Simulation summary

Task: estimate the r2SCAN result for interstitial N next to a vacancy of Cu in CuAl (space group C2/m) (vacancy on the 4i Cu site whose nearest neighbor is Al at 2.49 Å, cell with β = 125°) (remark: not checked against measurements; a lower pair with a displaced host atom isn't counted).
Answer: formation energy relative to that of N's most stable site (extreme Cu-rich limit, where a native defect costs no energy) 0.68 eV, formation energy relative to that of N's most stable site (extreme Al-rich limit, where a native defect costs no energy) 0.68 eV and formation energy relative to that of N's most stable site (chemical potentials midway between their two extremes) 0.68 eV

Q: What does PBEsol give for the N–vacancy complex (N_i–V_Hf) in Hf2Si (space group I4/mcm) (remark: not checked against measurements)?
A: The formation energy relative to that of N's most stable site (extreme Hf-rich limit, where a native defect costs no energy) is 5.12 eV, the formation energy relative to that of N's most stable site (extreme Si-rich limit, where a native defect costs no energy) is 2.72 eV and the formation energy relative to that of N's most stable site (chemical potentials midway between their two extremes) is 3.73 eV.

Task: estimate the RPBE result for interstitial N next to a vacancy of W in W5Si3 (space group I4/mcm) (vacancy on the 16k W site, in a hole beside the vacant site) (remark: not checked against measurements; a lower pair with a displaced host atom isn't counted).
Answer: formation energy relative to that of N's most stable site (extreme W-rich limit, where a native defect costs no energy) 1.25 eV, formation energy relative to that of N's most stable site (extreme Si-rich limit, where a native defect costs no energy) 0.74 eV and formation energy relative to that of N's most stable site (chemical potentials midway between their two extremes) 0.74 eV

Task: estimate the r2SCAN result for the N–vacancy complex (N_i–V_Mo) in Al8Mo3 (space group C2/m) (vacancy on the 4i Mo site, cell with β = 101°) (remark: not checked against measurements).
Answer: formation energy relative to that of N's most stable site (extreme Al-rich limit, where a native defect costs no energy) 0.00 eV, formation energy relative to that of N's most stable site (extreme Mo-rich limit, where a native defect costs no energy) 2.47 eV and formation energy relative to that of N's most stable site (chemical potentials midway between their two extremes) 1.08 eV

Task: estimate the r2SCAN result for interstitial N next to a vacancy of Ta in Al3Ta (space group I4/mmm) (D022 structure) (remark: not checked against measurements).
Answer: formation energy relative to that of N's most stable site (extreme Al-rich limit, where a native defect costs no energy) 0.00 eV, formation energy relative to that of N's most stable site (extreme Ta-rich limit, where a native defect costs no energy) 1.08 eV and formation energy relative to that of N's most stable site (chemical potentials midway between their two extremes) 0.00 eV

Task: estimate the RPBE result for a N interstitial defect (N_i) in HfSi2 (space group Cmcm) (remark: not checked against measurements).
Answer: formation energy relative to that of N's most stable site (extreme Hf-rich limit, where a native defect costs no energy) 0.69 eV, formation energy relative to that of N's most stable site (extreme Si-rich limit, where a native defect costs no energy) 1.11 eV and formation energy relative to that of N's most stable site (chemical potentials midway between their two extremes) 0.26 eV